DFT results

With PBE, we obtain for TaNbO5 [P2/m] a Nb–neighbour distance averaged over the 5 closest atoms of 1.936 angstrom.